Calculations on orthorhombic CsPbBr3 with SCAN yield a mean electron effective mass of 0.70 electron masses.
Calculations on Pb2HfTiO6 (space group P4/mmm) with DFT-r2SCAN (remark: doubtful) yield a mean electron effective mass of 0.80 electron masses.
With r2SCAN+D3(BJ), we obtain for Li2UO4 (space group Cmmm) (remark: doubtful) a mean electron effective mass of 8.46 electron masses.
Calculations on Rb2PbF2I4 (space group I4/mmm) (in the Cs2PbF2I4 lattice) with DFT-PBEsol (remark: doubtful: the gap is so narrow that the bands may be inverted) yield a mean electron effective mass of 0.34 electron masses.
With r2SCAN+D3(BJ), we obtain for C10H4Br4N2 (space group Cc) a mean electron effective mass of 3.37 electron masses.
With DFT (LDA), we obtain for GaAl7P2As6 (space group Pm) (remark: doubtful) a mean electron effective mass of 0.33 electron masses.
With DFT-r2SCAN, we obtain for LaPS (space group Pnma) (-1.5% uniaxial strain parallel to [100]) a mean electron effective mass of 0.35 electron masses.
With r2SCAN+D3(BJ), we obtain for B5PAs3Sb (space group R3m) (-1% (0001) biaxial strain) a mean electron effective mass of 0.30 electron masses.
With DFT-PBEsol, we obtain for Na3Ba3Sb2Bi (space group P-62m) (+2.4% [11-20]/[0001] shear strain) a mean electron effective mass of 0.17 electron masses.
With TM, we obtain for C14H16N2S6 (space group P-1) (at 4 GPa) a mean electron effective mass of 1.44 electron masses.
Calculations on InB3N4 (space group Amm2) with DFT-r2SCAN (remark: doubtful) yield a mean electron effective mass of 0.39 electron masses.
Calculations on chalcopyrite CuAlSe2 (+3% (100) biaxial strain) with DFT (LDA) yield a mean electron effective mass of 0.11 electron masses.